DFT results

When simple cubic Si (starting from the Pm-3m structure) is calculated with r²SCAN+rVV10, the a is 2.523 Å, the volumetric mass density is 2.905 g/cm^3, the average nearest-neighbor distance is 2.523 Å and the minimum Si–neighbor distance d_min is 2.523 Å. In experiments on Si (phase not stated), the density is 2.33 g/cm³ (p+ diffused layer).